Simulation summary

DFT-PBEsol gives rs-GaN with 12.5 cation% Ca and 12.5 cation% Ti (relaxed lattice parameters and positions (zero stress), one Ga36Ca6Ti6N48 SQS, no configurational averaging) (remark: the same calculation in r2SCAN+rVV10 missed its lab check) a total energy relative to the wurtzite structure of 470.8 meV per formula unit.
DFT-PBEsol predicts that planar-constrained hexagonal h-GaN with 33.3% of the cations replaced by Nd (relaxed lattice parameters and positions (zero stress), one Ga32Nd16N48 SQS, no configurational averaging) (remark: not checked against measurements) has a total energy relative to the wurtzite structure of 274.1 meV per formula unit.
DFT (LDA) gives rock salt-type Al0.75Sc0.25N:Lu (12.5% of cations) (relaxed lattice parameters and positions (zero stress), one Al30Sc12Lu6N48 SQS, no configurational averaging) (remark: the same calculation in r2SCAN+rVV10 missed its lab check) a total energy relative to the wurtzite structure of 49.7 meV per formula unit.
DFT (LDA) predicts that rs-AlN with 12.5 cation% B and 12.5 cation% Y (relaxed lattice parameters and positions (zero stress), one Al36B6Y6N48 SQS, no configurational averaging) (remark: the same calculation in r2SCAN+rVV10 missed its lab check) has a total energy relative to the wurtzite structure of 231.0 meV per formula unit.